Computed values

Q: What does PBEsol give for ScZr$_4$Ti$_3$Fe$_{16}$ [P$\bar{4}$3m, #215]?
A: The theoretical density is 7.59 g/cm³, the E$_{hull}$ (compound itself excluded from the hull) is 11 meV per atom and the density of states at the Fermi level is 0.89 per eV per atom.

Q: What does r2SCAN give for the (211) surface of V$_3$SnC [Pm$\bar{3}$m, #221]?
A: The work function Φ is 4.3 eV.

Q: What does r2SCAN+U give for Zn3CoO4 [Pmc21]?
A: The rigidity modulus is 40 GPa and the Young's modulus E is 110 GPa.

Q: What does r2SCAN give for the (010) surface of Mo$_4$Fe$_4$GeSi$_3$ [Pmn2$_1$, #31]?
A: The γ$_{surf}$ is 2.3 J/m2.

Q: What does r2SCAN+U give for ZnNi$_2$O$_4$ [I4$_1$/a, #88]?
A: The average volume per atom is 10 Å³ per atom.

Task: estimate the r2SCAN+U+rVV10 result for LiFe$_3$O$_2$Cl$_6$ [P$\bar{3}$m1, #164].
Answer: largest atomic magnetic moment 3.89 μ_B, magnetic polarization J 0.00 T and energy gain of the FM state over the most stable alternative spin configuration -32 meV per magnetic atom

Task: estimate the PBEsol result for Ti$_5$Mn$_3$C [P4/mmm, #123].
Answer: magnetic moment 0.0 Bohr magnetons per atom

Q: What does HSE06 give for Ca$_3$NbO$_5$ [C2/m, #12]?
A: The E$_f$ is -2.9 eV per atom.

Task: estimate the r2SCAN result for CrNb$_5$WO$_4$ [P4/mmm, #123].
Answer: E$_f$ -1.5 eV per atom

Task: estimate the r2SCAN result for Cr$_7$Ge [P4/nmm, #129].
Answer: average volume per atom 13 Å³ per atom

Q: What does r2SCAN give for Cu$_5$Co$_4$Se$_8$ [P$\bar{4}$m2, #115]?
A: The E$_f$ is -0.2 eV per atom.

Task: estimate the r2SCAN result for BaTcSiO$_5$ [Pnnm, #58].
Answer: largest atomic magnetic moment 1.52 μ_B, magnetic polarization J 0.00 T and energy gain of the FM state over the most stable alternative spin configuration -251 meV per magnetic atom

Q: What does r2SCAN give for LiMgSc$_5$V$_2$N$_8$ [P3m1, #156]?
A: The largest atomic magnetic moment is 1.29 μ_B, the magnetic polarization J is 0.00 T, the abs((N_↑ − N_↓)/(N_↑ + N_↓)) at E$_F$ is 0.00 % and the energy gain of the FM state over the most stable alternative spin configuration is -103 meV per magnetic atom.

Q: What does r2SCAN give for Y2MoN3 [Pm]?
A: The magnetic moment is 0.0 Bohr magnetons per atom.

Task: estimate the r2SCAN result for MgCrS$_2$ [C2/c, #15].
Answer: E$_f$ -1.2 eV per atom

Q: What does r2SCAN give for BaTiAs2 [R-3m]?
A: The average volume per atom is 25 Å³ per atom.

Q: What does r2SCAN+U give for TlRuO$_4$ [P$\bar{1}$, #2]?
A: The magnetic moment is 0.0 Bohr magnetons per atom.

Q: What does r2SCAN, harmonic give for MgZn$_3$O$_4$ [I4/mmm, #139]?
A: The r2SCAN frequency of the lowest optical mode at Γ (negative values denote imaginary frequencies) is 153 cm⁻¹, the r2SCAN maximum zone-center phonon frequency without the nonanalytic correction is 492 cm⁻¹, the lowest r2SCAN vibrational frequency among modes that double the unit cell (negative for an imaginary mode) is 115 cm⁻¹, the max. imag. phonon freq. (r2SCAN, listed as negative, 0 if none) is 0 cm⁻¹, the max. phonon freq. (r2SCAN) is 597 cm⁻¹ and the avg. phonon freq. (DFT, r2SCAN) is 301 cm⁻¹.

Q: What does r2SCAN give for TiNb$_2$O$_3$ [P4/mmm, #123]?
A: The magnetic moment is 0.0 Bohr magnetons per atom.

Task: estimate the r2SCAN+U result for NiVF4 [P-421m].
Answer: magnetic moment 0.0 Bohr magnetons per atom

Task: estimate the r2SCAN+rVV10 result for NbBi$_2$Sb [Cm, #8].
Answer: average volume per atom 29 Å³ per atom

Q: What does r2SCAN give for Pd$_5$Si$_2$F$_2$ [P2$_1$, #4]?
A: The average volume per atom is 16 Å³ per atom.

Task: estimate the PBEsol result for Nb$_2$Mn$_2$Al [C2/m, #12].
Answer: average volume per atom 14 Å³ per atom

Task: estimate the r2SCAN+rVV10 result for In$_7$GaP$_8$ [F$\bar{4}$3m, #216].
Answer: theoretical density 4.70 g/cm³, E$_{hull}$ (compound itself excluded from the hull) 14 meV per atom and E$_{coh}$ 3.48 eV per atom